Computed values

| formula | symmetry | case | method | remark | result |
|---|---|---|---|---|---|
| Re-Ru compound ReRu3 | P6_3/mmc | Cd incorporated on the Re sublattice, 1 in 6 | DFT (PBE) | - | density of states within about 0.4 eV of the Fermi level 0.881 states/eV per atom |
| hafnium zirconium titanium nitride Hf2ZrTiN4 | P-1 | - | DFT (r2SCAN) | - | density of states within about 0.4 eV of the Fermi level 0.365 states/eV per atom |
| ZrMoSe2Te2 | P3m1 | Sb substituting for Se (next to 3 Zr), 25% Sb | DFT (PBEsol) | - | density of states within about 0.4 eV of the Fermi level 0.473 states/eV per atom |
| HfZrTi2N4 | I-4m2 | V substituting for Ti (site 2 of 2), 1 in 8 | WC | - | density of states within about 0.4 eV of the Fermi level 0.415 states/eV per atom; spin polarisation near the Fermi level 3.82 %; net spin moment of the cell 1.487 μB; largest spin moment on one atom 1.482 μB |
| titanium cobalt nickel silicide Ti3CoNi4Si4 | Pm | - | DFT (r2SCAN) | - | density of states within about 0.4 eV of the Fermi level 0.683 states/eV per atom |
| hafnium zirconium nitride HfZrN2 | P-3m1 | vanadium incorporated on the Hf sublattice, 1 in 8 | DFT (r2SCAN) | - | density of states within about 0.4 eV of the Fermi level 0.294 states/eV per atom |
| WSiC2 | P3m1 | neutral W-site vacancy (site 2 of 3), 48-atom cell | DFT (r2SCAN) | - | density of states within about 0.4 eV of the Fermi level 0.330 states/eV per atom |
| Pt2S2SeTe | Pm | neutral Se interstitial, 24-atom cell | optB88-vdW | doubtful: the k-mesh, or the interpolation on it, may be too coarse | density of states within about 0.4 eV of the Fermi level 0.281 states/eV per atom |
| Si3C | C2/m | B incorporated on the C sublattice, 12.5% B | DFT (PBE) | - | density of states within about 0.4 eV of the Fermi level 0.104 states/eV per atom |
| Sr3Ir2O7 | Ccce | neutral H interstitial, 48-atom cell | PW91 | - | density of states within about 0.4 eV of the Fermi level 0.455 states/eV per atom |
| TaS2 | - | sheet | DFT (PBEsol) | doubtful | density of states within about 0.4 eV of the Fermi level 0.600 states/eV per atom |
| Fe2Co3Ni3 | Pmmm | Pt substituting for Co (next to 2 Co, 4 Fe and 6 Ni), 16.7% Pt | DFT (r2SCAN) | doubtful: the average over energy may be far from the value at the Fermi level itself, and can even change the other way | density of states within about 0.4 eV of the Fermi level 0.624 states/eV per atom |
| GaAlNAs | Pm | - | DFT (PBE) | - | density of states within about 0.4 eV of the Fermi level 0.050 states/eV per atom |
| zirconium titanium silicide ZrTi3Si4 | Pm | neutral Zr-on-Ti antisite defect (site 2 of 3), 32-atom cell | DFT (PBEsol) | - | density of states within about 0.4 eV of the Fermi level 0.377 states/eV per atom |
| tungsten nitride WN | P6_3mc | - | WC | - | density of states within about 0.4 eV of the Fermi level 0.655 states/eV per atom |
| Mg2MoN2Cl | P-6m2 | - | DFT (PBEsol) | doubtful | density of states within about 0.4 eV of the Fermi level 0.441 states/eV per atom |
| TiSeS | P-3m1 | Cl substituting for S, 1 in 8 | PBE+D3(BJ) | doubtful | density of states within about 0.4 eV of the Fermi level 0.361 states/eV per atom |
| scandium copper gold silicide Sc3Cu2AuSi3 | Amm2 | - | DFT (r2SCAN) | - | density of states within about 0.4 eV of the Fermi level 0.213 states/eV per atom |
| barium magnesium indium germanide Ba2MgInGe2 | Pmm2 | - | DFT (r2SCAN) | - | density of states within about 0.4 eV of the Fermi level 0.417 states/eV per atom |
| Nb8CN7 | P-3m1 | neutral interstitial B, 32-atom cell | PW91 | - | density of states within about 0.4 eV of the Fermi level 0.269 states/eV per atom |
| NbWS2Se2 | P-6m2 | Sb substituting for Nb, 1 in 4 | GFN1-xTB (tight binding) | doubtful: it relaxed to a cell whose proportions differ from the given one's by over 8% | density of states within about 0.4 eV of the Fermi level 0.293 states/eV per atom |
| NbWSe2Te2 | P-6m2 | - | DFT (PBE) | doubtful | density of states within about 0.4 eV of the Fermi level 0.495 states/eV per atom |
| hafnium zirconium nitride Hf3ZrN4 | Cmmm | neutral Hf-on-Zr antisite defect, under +0.75% of biaxial strain in the (001) plane ({110} on the underlying cubic axes), 32-atom cell | DFT (PBEsol) | - | density of states within about 0.4 eV of the Fermi level 0.298 states/eV per atom |
| SnSiGe2 | R3m | Al substituting for Sn, under +3% of biaxial strain in the (0001) plane ({111} on the underlying cubic axes), 1 in 7 | DFT (PBE) | - | density of states within about 0.4 eV of the Fermi level 0.152 states/eV per atom |
| LiPbN | P42/mmc | - | DFT (PBE) | - | density of states within about 0.4 eV of the Fermi level 0.249 states/eV per atom; shear modulus (Hill average) 10.92 GPa; Young's modulus (Hill average) 30.88 GPa; elastic constant C11 98.87 GPa; elastic constant C12 27.42 GPa; elastic constant C13 44.88 GPa |
| Li-Ag-In-Bi compound Li4Ag2InBi | R3m | - | DFT (PBE) | - | density of states within about 0.4 eV of the Fermi level 0.257 states/eV per atom |
| NbWMo2Ru2Al2 | P-4m2 | Zn incorporated on the Al sublattice (site 1 of 2), 25% Zn | SCAN | - | density of states within about 0.4 eV of the Fermi level 0.864 states/eV per atom |
| Ta-Nb-Cr compound TaNbCr4 | F-43m | Zr incorporated on the Ta sublattice, 1 in 4 | DFT (PBEsol) | - | density of states within about 0.4 eV of the Fermi level 1.028 states/eV per atom |
| Ge2SiC | P3m1 | neutral Ge vacancy (next to 3 Ge and 1 Si), 32-atom cell | GFN1-xTB (tight binding) | - | density of states within about 0.4 eV of the Fermi level 0.173 states/eV per atom |
| Cs2BaHfS4 | P-3m1 | Sc substituting for Ba, 1 in 4 | DFT (PBE) | - | density of states within about 0.4 eV of the Fermi level 0.634 states/eV per atom |
| NbTi3Si2Ge2 | Pm | Ga incorporated on the Si sublattice (site 1 of 2), 1 in 8 | DFT (PBE) | - | density of states within about 0.4 eV of the Fermi level 0.613 states/eV per atom |
| TaMoSeS3 | - | sheet | r²SCAN+rVV10 | - | density of states within about 0.4 eV of the Fermi level 0.484 states/eV per atom; energy of mixing from TaMoSe4 and TaMoS4 as such sheets 8.928 meV/atom |